First-principles data

We ran DFT-PBEsol on orthorhombic Cd7Cu in Cmmm and found that its V/N is 19.8 Å³ per atom.

When tetragonal CdPb3Se4 in I-42m is calculated with DFT-PBEsol, the V/N is 36.1 Å³ per atom.

When monoclinic Sr3Ga2As4 in C2/m (uniaxially strained by +1% along [010]) is calculated with DFT-r2SCAN, the V/N is 27.7 Å³ per atom.

We ran DFT-HSE06 on monoclinic Mn4CuAgGa2 in Pm (remark: doubtful: the run may have ended in a false, metastable or unconverged electronic or spin state) and found that its V/N is 12.7 Å³ per atom.

When hexagonal LaPt2Zn3 in P6/mmm is calculated with DFT-r2SCAN, the V/N is 18.1 Å³ per atom.

We ran SG4 on monoclinic Hg2Ge2PAs3 in C2 (+0.5% (001) biaxial strain) and found that its V/N is 24.4 Å³ per atom.

When rhombohedral CsNaTlBi in R3m is calculated with DFT-r2SCAN, the V/N is 41.3 Å³ per atom.

We ran DFT-HSE06 on triclinic PbCd2ZnSe4 in P1 (P1 configuration, 54% heteroatomic pairs) and found that its V/N is 28.0 Å³ per atom.